We ran harmonic transition-state theory on RPBE//rev-vdW-DF2 on the reaction Mo((CH3)3CNH)((CH3)3CN)(NH2)* → Mo((CH3)3CNH)((CH3)3CN)(NH)* + H* on Mo/N-terminated β-Mo2N(001) (remark: the program warned about an electronic state) and found that its log10 of the forward rate constant in s⁻¹ at 200 °C is 5.2, its log10 of the forward rate constant in s⁻¹ at 300 °C is 6.7 and its log10 of the forward rate constant in s⁻¹ at 400 °C is 7.9.